Formula & Case & Functional & Remark & Stable charge with the Fermi level at the VBM of Si [e] & Stable charge with the Fermi level at the CBM of Si [e] \\
\hline
interstitial H near the interface of HfSiO4 on Si(001) & 3.7 Å into the Si from interface 1, the upper (001) face of Si against HfSiO4, bonded to 2 Si at charge +1, bonded to 1 Si at charge -1 & r2SCAN & one site in one model; shallow levels aren't counted; its depth differs with its charge & 1 & -1 \\